Calculated properties

tetragonal GeO2, Ni_Ge, charge -2, spin 1, about D2h symmetry, nucleus: Ge with 6 O at 1.81 to 1.93 Å, 2.84 Å from the atom with the most spin, mean of 2 alike / HSE06 / ⁷³Ge quadrupolar coupling constant -30.8 MHz / electric field gradient asymmetry parameter 0.02 / site spin magnetisation (Voronoi-cell integration) 0.000 electrons / atomic s spin population ρs (PAW sphere) -0.001 electrons
wurtzite AlN, Ge_Al-Be_Al associate, charge -1, spin 1/2, about Cs symmetry, nucleus: Ge with 4 N at 1.95 to 2.00 Å, part of the defect and with the most spin / PBEsol on HSE06 geometries (remark: this charge is never the stable one; the sign means little, as η is near 1) / ⁷³Ge quadrupolar coupling constant -12.7 MHz